Calculated properties

We ran GGA-PBEsol on Sc at the Σ11 (113)[1-10] symmetric tilt grain boundary in fcc Ir (1.17 solute atoms per nm²) (remark: the same calculation in r2SCAN missed its lab check) and found that its minimum segregation energy over all sites, relative to the most stable bulk Ir site (negative if bound) is -0.30 eV.